When Ac2PbAt2 [R-3m] is calculated with r2SCAN+rVV10, the cell volume per atom is 45.9 Å³/atom.
When SnNbSe2 [P-6m2] is calculated with r2SCAN meta-GGA, the cell volume per atom is 23.8 Å³/atom.
When Na2IrH5 [#62] is calculated with r2SCAN meta-GGA, the cell volume per atom is 10.2 Å³/atom.
We ran r2SCAN meta-GGA on Ti5As3N [P63/mcm] and found that its cell volume per atom is 14.1 Å³/atom.
When Cs3SrCu2Br9 [#164] is calculated with r2SCAN+rVV10, the cell volume per atom is 31.6 Å³/atom.
When ordered Ba0.25Sr0.5Ca0.25In [#166] is calculated with r2SCAN meta-GGA, the cell volume per atom is 33.5 Å³/atom.
We ran r2SCAN meta-GGA on BaMgInAl2 [#44] and found that its cell volume per atom is 26.5 Å³/atom.
We ran r2SCAN meta-GGA on MoNiGa [#74] and found that its cell volume per atom is 12.9 Å³/atom.
When MnNbVO6 [#11] is calculated with r2SCAN+U, the cell volume per atom is 12.0 Å³/atom.
When CaCuHg2F8 [#2] is calculated with r2SCAN+U, the cell volume per atom is 13.6 Å³/atom.
When Rb2NaTl3I6 [#12] is calculated with r2SCAN+rVV10, the cell volume per atom is 42.7 Å³/atom.
We ran r2SCAN meta-GGA on NbRhIn [#194] and found that its cell volume per atom is 17.0 Å³/atom.